cubic Y2O3 in Ia-3, Ge–Zr complex (Ge_Y–Zr_Y), charge +1, spin 1/2, on the Y site with 6 O at a mean 2.28 Å and the Y site with 6 O at a mean 2.28 Å, about C1 symmetry, nucleus: O with 1 Ge at 1.90 Å and 3 Y at 2.37 to 2.52 Å, 1.9 Å from the atom with the most spin by HSE06 (remark: this charge is never the stable one) → ¹⁷O A-tensor eigenvalue of smallest magnitude -64.0 MHz, ¹⁷O A-tensor eigenvalue of intermediate magnitude -64.2 MHz, ¹⁷O HFC principal value A_ii (greatest in magnitude) -123 MHz, core spin-polarisation contribution to A_iso(¹⁷O) 15.3 MHz
monoclinic HfO2 in P21/c, Y on Hf's site next to interstitial Li, charge +1, spin 1/2, about C1 symmetry, nucleus: O with 2 Hf at 2.01 to 2.09 Å and 1 Y at 2.16 Å, 2.9 Å from the atom with the most spin by HSE06 (remark: a lower, rearranged state exists) → ¹⁷O A-tensor eigenvalue of smallest magnitude 0.14 MHz, ¹⁷O A-tensor eigenvalue of intermediate magnitude 0.29 MHz, ¹⁷O HFC principal value A_ii (greatest in magnitude) -12.7 MHz, core spin-polarisation contribution to A_iso(¹⁷O) 3.47 MHz